Simulation summary

Formula & System & Method & Remark & Result \\
\hline
SiH$_{2}$Cl$_{2}$* on Si-terminated Mo$_{3}$Si(110) precovered by PF$_{3}$* at 3.7 nm⁻² & 1.35 nm² cell & RPBE//rev-vdW-DF2 & the same calculation in rev-vdW-DF2 missed its lab check on clean surfaces; the layer rearranges into a higher form than its reference, and a lower one may exist; an adsorbed state may be short-lived & adsorption energy, with more negative values meaning stronger binding 0.57 eV; weakening of adsorption relative to the clean surface (positive if weaker) 1.34 eV \\
SiH$_{3}$Cl adsorbed on silicon-terminated IrSi(011) (lattice axes b < a < c) with a precoverage of 5.1 F per nm² & 1.57 nm² cell & rev-vdW-DF2 & this method missed its lab check on clean surfaces; it may split as it lands & adsorption energy, with more negative values meaning stronger binding -0.60 eV \\
CH$_{3}$CH(CH$_{3}$)NCH$_{2}$/NiAl(100) (Al-terminated) & - & optB88-vdW//rev-vdW-DF2 & the same calculation in rev-vdW-DF2 missed its lab check & adsorption energy, with more negative values meaning stronger binding -2.85 eV; formation energy taking CH$_{4}$(g), NH$_{3}$(g) and H$_{2}$(g) as reference states 1.26 eV \\
IrCl(CO)$_{3}$ adsorbed on Ir(111) with an Zn precoverage of 15.5 nm⁻² & 1.03 nm² cell & rev-vdW-DF2 & this method missed its lab check on clean surfaces; it may split as it lands & adsorption energy, with more negative values meaning stronger binding -1.39 eV \\
Ni(CO)$_{4}$/Ni$_{2}$Al$_{3}$(10$\bar{1}$1) (Al-terminated) & - & r²SCAN+rVV10//rev-vdW-DF2 & the same calculation in rev-vdW-DF2 missed its lab check & adsorption energy, with more negative values meaning stronger binding -2.46 eV; energy of formation from Ni(s), CH$_{4}$(g), H$_{2}$O(g) and H$_{2}$(g) 6.86 eV \\
N$_{2}$ adsorbate on Si(111) with a complete Si–CH$_{3}$ termination layer & coverage 0.87 per nm², intact & RPBE-D3//r²SCAN+rVV10 & not checked against measurements & E$_{ad}$ (negative values indicate attraction to the surface) -0.08 eV \\
dicobalt hexacarbonyl tert-butylacetylene adsorbed on hydroxylated hexagonal La2O3(0001), with 10.0 OH per nm² & coverage 0.83 per nm², intact & HSE06-D3//r²SCAN+rVV10 & not checked against measurements; one of several forms of this termination; the surface is metastable, as it has a lower form; a bond of the surface opens & E$_{ad}$ (negative values indicate attraction to the surface) -2.09 eV \\
CH$_{3}$NCH$_{2}$ adsorbate on the silicon-terminated (10$\bar{1}$2) face of NbSi$_{2}$ already covered by 13.7 additional silicon atoms per square nanometer & 1.53 nm² cell & RPBE//rev-vdW-DF2 & the same calculation in rev-vdW-DF2 missed its lab check on clean surfaces; the surface itself rearranges; the layer rearranges into a lower form than its reference & adsorption energy, with more negative values meaning stronger binding -0.96 eV; weakening of adsorption relative to the clean surface (positive if weaker) -0.09 eV \\